First-principles data

hexagonal VTiGe (P-62m) was studied in MACE-MPA-0 (machine-learned potential), where its lowest optical phonon at the zone centre (negative if imaginary) equals 100.8 cm⁻¹.

hexagonal InAg (P6_3/mmc) was studied in HSE03, where its lowest optical phonon at the zone centre (negative if imaginary) equals 83.31 cm⁻¹.

rhombohedral LaCaPtAl (R3m) was studied in PBEsol, where its lowest optical phonon at the zone centre (negative if imaginary) equals 78.92 cm⁻¹.

Within r2SCAN, rhombohedral Rb4MgP2 (R-3m) (same cell size and shape as Rb4CdP2) is found to have a lowest optical phonon at the zone centre (negative if imaginary) of 38.04 cm⁻¹.

cubic ZrRhAs (F-43m) was studied in LDA, where its lowest optical phonon at the zone centre (negative if imaginary) equals 199.1 cm⁻¹.

YGaAl2N4 (Pmm2) was studied in PBEsol, where its lowest optical phonon at the zone centre (negative if imaginary) equals 127.2 cm⁻¹, its mean electronic relative permittivity equals 5.973 and its long-wavelength refractive index (mean over directions) equals 2.444.

monoclinic Mg3Zn3S2Se4 (Cm) was studied in SevenNet-l3i5 (machine-learned potential), where its lowest optical phonon at the zone centre (negative if imaginary) equals 47.71 cm⁻¹.

Within rVV10, TlCdFBr2 (P21/m) (-1% biaxial strain in the (001) plane) is found to have a lowest optical phonon at the zone centre (negative if imaginary) of 34.16 cm⁻¹.

Within r2SCAN, stannite Cu2HgSnSe4 (I-42m) (+3% shear strain between [001] and [110]) is found to have a lowest optical phonon at the zone centre (negative if imaginary) of 35.83 cm⁻¹.

Within rVV10, trigonal WVS2Se2 (P3m1) is found to have a lowest optical phonon at the zone centre (negative if imaginary) of 24.33 cm⁻¹.

Within PBEsol, orthorhombic AgCu (Pmma) is found to have a lowest optical phonon at the zone centre (negative if imaginary) of 76.05 cm⁻¹, an electron-phonon coupling constant λ of 0.195 and an electrons' mean free path at 300 K of 28.95 nm.

Within PBEsol, trigonal Al2TaC3 (P-3m1) is found to have a lowest optical phonon at the zone centre (negative if imaginary) of 71.22 cm⁻¹.

monoclinic CsZnAs (C2/m) (at 1 gigapascals) was studied in r2SCAN, where its lowest optical phonon at the zone centre (negative if imaginary) equals 37.52 cm⁻¹, its mean electronic relative permittivity equals 6.469 and its long-wavelength refractive index (mean over directions) equals 2.543.

Within r2SCAN, trigonal Bi2O2S (P-3m1) (-2% equibiaxial strain in (0001)) is found to have a lowest optical phonon at the zone centre (negative if imaginary) of 70.20 cm⁻¹.

Tl3ClBr2 (Immm) was studied in PBEsol, where its lowest optical phonon at the zone centre (negative if imaginary) equals 24.88 cm⁻¹, its mean electronic relative permittivity equals 5.146 and its long-wavelength refractive index (mean over directions) equals 2.268.

Within SevenNet-l3i5 (machine-learned potential), In2Ga2PSb3 (Cm) is found to have a lowest optical phonon at the zone centre (negative if imaginary) of 40.21 cm⁻¹.